DFT results

formula	case	method	result
β-Si3N4(0001) with 6.0 NH2 and 6.0 NH per nm², after adsorbing 0.7 HCl per nm²	1.50 nm² cell	r2SCAN+rVV10	mean Bader charge (added Cl held by hydrogen bonds alone) -0.78 e
hydroxylated monoclinic HfO2(-111), with 2.3 terminal OH and 2.3 bridging OH per nm², after replacing 0.8 OH per nm² by Cl	1.31 nm² cell	r2SCAN+rVV10	mean Bader charge per added chlorine atom bonded to 1 Hf -0.75 e; ⟨d(Cl–Hf)⟩ for added Cl bonded to 1 Hf 2.575 angstrom